Q: What does AM05 give for In2AsSb [Pmn21] (remark: doubtful: it includes the strain energy of another functional's geometry)?
A: The relative energy vs. Pmc21 ordering is 4.040 meV atom⁻¹.

Q: What does PBEsol give for MgCdTe2 [P1] (Cm configuration, 58% heteroatomic pairs)?
A: The relative energy vs. Pmc21 ordering is -0.479 meV atom⁻¹.

Task: estimate the HSE06 result for TiNbCo2Cu [Ama2] (remark: doubtful: it includes the strain energy of another functional's geometry).
Answer: relative energy vs. Pmc21 ordering -0.796 meV atom⁻¹

Q: What does PET-OMat-S (machine-learned potential) give for MgCdS2 [Pmn21]?
A: The relative energy vs. Pmc21 ordering is 1.016 meV atom⁻¹.